Calculated properties

[HSE06] NbPd2(110) surface (space group I4/mmm, #139), 4.7 Å thick layer: electronic density of states near the Fermi level (within about 0.2 eV) = 0.649 states/eV per atom
[r2SCAN] MgPtTe (space group F-43m, #216), neutral V_Mg defect, 24-atom host supercell: electronic density of states near the Fermi level (within about 0.4 eV) = 0.168 states/eV per atom
[r²SCAN+D4] RbLiSiF6 (space group P312, #149), neutral V_F defect, 27-atom simulation cell, with respect to the elemental phases: defect formation enthalpy ΔHf = 6.66 eV
[GW (G0W0@PBEsol)] MgF2, thin film exposing the (110) face, ~10 Å thick (remark: doubtful): calculated minimum direct band gap = 10.80 eV
[r2SCAN] PdGaAl(100) surface (space group I4mm, #107), 10.0 Å thick layer: surface energy per unit area = 1.08 J/m²
[HSE06] Cr5Ge3C (space group P63/mcm): electronic density of states near the Fermi level (within about 0.4 eV) = 0.253 states/eV per atom, spin polarization P close to the Fermi level = -21.80 %, largest local magnetic moment (spin contribution) = 2.743 Bohr magnetons
[PBEsol] AuCuInSn3 (space group P3m1, #156), neutral V_In defect (next to 1 Au, 1 Cu and 6 Sn), 36-atom simulation cell, with respect to the elemental phases: defect formation enthalpy ΔHf = 0.34 eV
[PBEsol] Hf2Cr3Al (space group R-3m, #166), Ge_Al defect, 1 of 4 replaced: electronic density of states near the Fermi level (within about 0.4 eV) = 1.058 states/eV per atom